Calculated properties

AlInMgTe4 (I-4) | PBEsol+SOC | theoretical widest gap near the Fermi level: 1.211 eV | theoretical gap between filled and empty levels: 1.211 eV
CrTi2 (I4/mmm) | HSE06 | theoretical band gap: 0.0 eV
Ir4Fe (C2/m), substitutional Zn on the Fe site, sublattice concentration 1/6 | r2SCAN+rVV10 | density of states within about 0.4 eV of the Fermi level: 0.758 states/eV per atom | spin polarisation near the Fermi level: 1.13 % | net spin moment of the cell: 3.421 μB | largest spin moment on one atom: 3.230 μB
AlCo (P3m1), (11-20) surface plane, film thickness 8.0 Å | HSE06 | theoretical band gap: 0.0 eV [experiment: bulk AlCo (Pm-3m): band gap 0 eV (metallic, no gap)]
Cu4CaP2 (P4_2/mnm), (001) surface plane, film thickness 3.7 Å | r2SCAN | ionization potential: 4.0 eV
Au5Ca4Si3 (Cm), neutral Ca monovacancy (next to 7 Au, 4 Ca and 5 Si), 36-atom supercell, referenced to the pure elements | SevenNet-l3i5 (machine-learned potential) | defect formation energy: 2.5 eV
Mn3Co (I4/mmm), (100) surface, 6.9 Å film | PBEsol (remark: doubtful) | work function: 4.1 eV
Hf2YN3 (P-3m1), (11-20) surface plane, film thickness 8.1 Å | HSE06 | theoretical band gap: 0.0 eV
mitrofanovite Pt3Te4, substitutional S on the Te site (site 1 of 2), sublattice concentration 1/16 | r2SCAN | density of states within about 0.4 eV of the Fermi level: 0.318 states/eV per atom
GaCuZr4 (I422) | r2SCAN | density of states within about 0.4 eV of the Fermi level: 0.986 states/eV per atom
CuPtBa2 (R3m), (11-20) surface plane, film thickness 6.7 Å | PBEsol | work function: 2.6 eV
SnCa2Ba (Cmcm), (001) surface plane, film thickness 13.5 Å | HSE06 | theoretical band gap: 0.0 eV
Al2GaAsSb2 (Cm), (010) surface plane, film thickness 8.5 Å | N12 | electron affinity: 3.9 eV
CoPt2Ni (Pmm2) | r2SCAN | density of states within about 0.4 eV of the Fermi level: 0.923 states/eV per atom | spin polarisation near the Fermi level: -62.82 % | largest spin moment on one atom: 2.183 μB
NiPt2Si4 (R-3m), neutral Pt antisite on the Si site (9-fold site), 28-atom supercell, referenced to the pure elements | HSE06 (remark: doubtful: it includes the strain energy of another functional's geometry) | defect formation energy: 0.3 eV
NiCoFe (Pnma), (001) surface plane, film thickness 7.4 Å | PBEsol | surface energy: 2.7 J/m²